Simulation summary

We ran DFT-LDA on the (010) surface of Cd2SnO4 (Pbam) (9.9 Å film) and found that its surface energy is 1.18 J/m2.
We ran SevenNet-l3i5 (machine-learned potential) on a neutral Ga self-interstitial (Ga(i)) in CuInGa4Se8 (P-42m) (28-atom cell, μi = μi(pure element)) and found that its defect formation energy is 1.26 eV.
When a (010) film of Cs4RuO4 (≈13-Å-thick layer, indices in the ordered crystal's lattice basis) is calculated with HISS, the ionization energy is 4.74 eV.
We ran r2SCAN meta-GGA on a (010) slab of SrCuMnSe3 (P21/m) (5.9 Å thick) and found that its density of states within about 0.2 eV of the Fermi level is 0.219 states/eV per atom, its spin polarisation near the Fermi level is 96.27 % and its largest spin moment on one atom is 4.130 μB.
When substitutional Hf on the Zr site (Hf(Zr)) (6-fold site) in Zr3AlN2 (P63/mmc) (1-in-24 replacement) is calculated with DFT (PBEsol), the density of states within about 0.4 eV of the Fermi level is 0.452 states/eV per atom.
When N substituting for C (site 3 of 4) in Hf2Ti3Nb3C4 (P3m1) (1 in 16) is calculated with SevenNet-l3i5 (machine-learned potential), the substitution energy is -1.00 eV.
When substitutional Fe on the vanadium site (Fe(V)) in Hf2VTe6 (P-1) (1-in-4 replacement) is calculated with r2SCAN+rVV10 (remark: doubtful: it includes the strain energy of another functional's geometry), the substitution energy is -0.96 eV.
When a (110) slab of Cs2KRhF6 (Fm-3m) (6.4 Å thick) is calculated with HSE06 hybrid DFT, the surface energy is 0.33 J/m2.
We ran rev-vdW-DF2 on a neutral interstitial N atom (N(i)) in La3Sc2Ge3 (P63/mcm) (supercell of 32 atoms) and found that its density of states within about 0.4 eV of the Fermi level is 0.920 states/eV per atom.
When ordered Hf0.5Zr0.5Cl4 (P2) is calculated with rev-vdW-DF2, the volume is 26.9 Å³/atom.
When a (100) slab of Sc3Pt2Al (Immm) (5.3 Å thick) is calculated with HSE06 hybrid DFT, the calculated band gap is 0.00 eV.
When SnPbCd8Se2Te8 (Cmmm) is calculated with BLYP, the density of states within about 0.4 eV of the Fermi level is 0.321 states/eV per atom.
When MnHfSb2 (P-3m1) is calculated with DFT (PBEsol), the energy of formation is -0.25 eV/atom.
When a neutral Zn antisite on the Sn site (Zn(Sn)) (site 3 of 3) in CdSn3Zn2O6 (Cm) (supercell of 24 atoms) is calculated with rVV10, the mean outward shift of the defect site's first shell of neighbours is 0.000 Å and the largest shift of a host atom is 0.098 Å.
We ran r2SCAN meta-GGA on TiAuAl (F-43m) and found that its energy of formation is -0.52 eV/atom.
When IrAl2 (P-62m) is calculated with PET-OMAD-S (machine-learned potential) (remark: without LO-TO splitting), the top optical phonon is 426 cm-1.
When a neutral vanadium vacancy defect (Va(V)) in VZn2Ga (P4/mmm) (supercell of 32 atoms) is calculated with r2SCAN meta-GGA, the density of states within about 0.4 eV of the Fermi level is 0.318 states/eV per atom.
When TiMo5Pt2 (P-4m2) is calculated with r2SCAN meta-GGA, the density of states within about 0.4 eV of the Fermi level is 0.973 states/eV per atom.
We ran r2SCAN+SOC on substitutional Ag on the Rh site (Ag(Rh)) (next to 6 Sc and 2 Zr) in Sc5ZrRh6 (C2/m) (1-in-18 replacement) (remark: doubtful: it includes the strain energy of another functional's geometry) and found that its substitution energy is 1.93 eV.
When a (101) slab of TlAlPo2 (I4/mcm) (10.7 Å thick) is calculated with HSE06 hybrid DFT, the calculated smallest direct gap is 1.534 eV.
We ran r2SCAN meta-GGA on CuP2 (P21/c) and found that its energy of formation is -0.17 eV/atom. When it is measured, the formation enthalpy is -29 kcal/mol (298 K).
When a neutral F vacancy defect (Vac(F)) (site 3 of 3) in BaCuCoF6 (C2) (supercell of 27 atoms) is calculated with r2SCAN+rVV10, the net spin moment of the cell is 11 μB and the largest spin moment on one atom is 2.707 μB.
When a neutral Si antisite on the Ni site (Si(Ni)) (site 3 of 3) in Ca2Ni4InSi3 (P-4m2) (30-atom cell, μi = μi(pure element)) is calculated with PET-OMat-S (machine-learned potential), the defect formation energy is 0.71 eV.
We ran DFT (PBEsol) on Cu substituting for Co in Hf5Co2Pt (Fmmm) (1 in 8) and found that its substitution energy is 0.67 eV.